Task: estimate the RPBE result for intergranular N in hcp Ru (Σ7 (0001) twist boundary) (0.75 solute atoms per nm²) (remark: the same calculation in r2SCAN missed its lab check).
Answer: segregation energy from its most stable site in bulk Ru (negative if bound) (most stable site) -1.38 eV